* MnZn3S4 (P3m1): r²SCAN+rVV10 free path beyond which half of the heat is carried at 300 K by the Boltzmann equation in r2SCAN 201.3 nm, share of the heat-carrying phonons' scattering that is by four-phonon collisions at 300 K by the Boltzmann equation in r2SCAN 26.4 %
* (221)-oriented NbHf2Si2 surface (P4/mbm): DFT (r2SCAN) surface energy 2.4 J/m2
* Ni7Al (I4/mmm), gap: HSE06: Meep, on PBEsol mask's difference in best focus between two pitches 9.8 nm, contrast of the mask's dense lines 93.8 %
* Sn2InCu2 (P4/nmm): Meep, on r²SCAN wire grid's extinction ratio at 193 nm 6.2 dB, wire grid's transmittance at 193 nm 26 %
* Pb3Zn3V2TeO14 (P321): HSE06, of the electrons alone, at long wavelengths birefringence 0.014, refractive index 1.957; vs measured: Pb3Zn3V2TeO14 (cheremnykhite): refractive index 1.997 (at 589 nm, greatest principal value)
* ordered Mg0.2Cd0.8Te (I-4m2): r²SCAN+rVV10 shear modulus 13 GPa, Young's modulus 36 GPa
* ZnKAs (P-6m2): hybrid DFT (HSE06) calculated least direct gap 1.17 eV
* V2Ti3O9 (C2/c): r²SCAN+U, quasi-harmonic to first order mean linear thermal expansion at 300 K by r2SCAN+U 6.6 10⁻⁶/K, mean linear thermal expansion from 300 to 1000 K by r2SCAN+U 8.1 10⁻⁶/K, mean Grüneisen parameter at 300 K by r2SCAN+U 1.43, thermal pressure coefficient at 300 K by r2SCAN+U 4.24 MPa/K
* V2Tb2O7 (Fd-3m): hybrid DFT (HSE06) (remark: 4f levels left out) calculated band gap 2.0 eV
* BeCdTe2 (I-42d): r²SCAN+rVV10 shear modulus 24 GPa, Young's modulus 63 GPa
* WMgBa2O6 (Fm-3m), temperature: 300: Boltzmann equation in PET-MAD, on a structure that the potential relaxed and DFT didn't mean lattice thermal conductivity at 300 K by the Boltzmann equation in a learned potential 8.14 W/(m K), lattice thermal conductivity in its best direction at 300 K by the Boltzmann equation in a learned potential 8.14 W/(m K), lattice thermal conductivity in its worst direction at 300 K by the Boltzmann equation in a learned potential 8.14 W/(m K), ratio of the best direction's lattice thermal conductivity to the worst's at 300 K by the Boltzmann equation in a learned potential 1.00, mean lattice thermal conductivity with one isotope of each element at 300 K by the Boltzmann equation in a learned potential 8.25 W/(m K), mean width of the phonons, as a share of their frequency, at 300 K by the Boltzmann equation in a learned potential 1.48 %
* SrGa2 (P6/mmm): DFT (PBEsol) resistivity at 300 K of a square wire 8 nm wide 41.6 μΩ cm